Compound, Space group, System, Theory, Remark, Result
monoclinic TaSn2TiSe8, #12, "neutral Sn-on-Se antisite defect (site 3 of 4), 24-atom cell", rVV10, -, electronic DOS in a window of about ±0.4 eV centered on the Fermi energy 0.461 states/eV per atom
tetragonal ordered Cd0.8Zn0.2Se0.2Te0.8 (100) surface, #119, 6.7 Å film, optPBE-vdW, -, CBM depth below vacuum 4.2 eV
orthorhombic ZnRhSr (010) surface, #62, 9.0 Å film, HSEsol+SOC, doubtful: it includes the strain energy of another functional's geometry, E_surf 0.9 J/m^2
trigonal PtScY, #157, "Hf at the Y position, 1 in 9", PBEsol, -, energy of substitution 0.6 eV
monoclinic Zn9Mg2Ca, #12, -, optB88-vdW, -, electronic DOS in a window of about ±0.4 eV centered on the Fermi energy 0.286 states/eV per atom
hexagonal NaRb2P (10-10) surface, #194, 4.6 Å film, HSE06, -, calculated E_gap 0.3 eV
monoclinic SnZnCs2Te3Se, #8, -, RS-DDH, -, calculated E_gap 2.2 eV
tetragonal Ga4In4Mg (001) surface, #139, 7.1 Å film, GAM, doubtful, electronic DOS in a window of about ±0.2 eV centered on the Fermi energy 0.243 states/eV per atom